First-principles data

r2SCAN+U predicts that the (100) surface of Mg3MnO4 [I4/mmm] has a γ$_{surf}$ of 0.97 J/m^2.
r²SCAN gives the (110) facet of Ba$_{3}$Nb$_{4}$O$_{12}$ (barium niobium oxide) [No. 123] a γ$_{surf}$ of 1.19 J/m^2.